First-principles data

CaF2 (space group I4/mmm), under +1% of biaxial strain in the (001) plane by HSE06+D3(BJ) -> calculated maximum gap around the Fermi energy 9.028 eV, calculated HOMO-LUMO gap 9.028 eV [experiment: unstrained CaF2 (Fm-3m): band gap 12.0 eV (approximate value)]
ordered Cd₀.₂Hg₀.₄Zn₀.₄Te (space group No. 44) by r2SCAN -> ΔEf -0.40 eV per atom
M'-YTaO4 (space group P2/c), neutral Y-on-Ta antisite, 24-atom cell by r2SCAN -> average displacement of first-nearest-neighbor atoms away from the defect site 0.202 Å, maximum atomic displacement in the host lattice 0.369 Å
AlB₃N₄ (space group No. 6), neutral N vacancy (site 1 of 4), cell size N_atoms = 32 by rev-vdW-DF2 -> total magnetization of the cell 0.999 μB, maximum local spin moment 0.124 μB